| Crystal | Space group | Functional | Remark | Result |
|---|---|---|---|---|
| NaMnCl3 | R-3 | DFT (PBEsol) | doubtful | hole mass (harmonic mean over directions) 4.178 m_e |
| NiCu3 | R-3m | GAM | - | volume 12.1 Å³ per atom |
| I6 Nb1 Rb1 | R-3 | r2SCAN meta-GGA | - | shear modulus (Hill average) 3.91 GPa; Young's modulus (Hill average) 10.24 GPa; elastic constant C11 11.63 GPa; elastic constant C12 4.98 GPa; elastic constant C13 7.95 GPa; elastic constant C33 20.47 GPa |
| Mg1 Ni1 Si3 | C2/m | DFT (PBEsol) | - | density of states within about 0.4 eV of the Fermi level 0.254 states/eV per atom |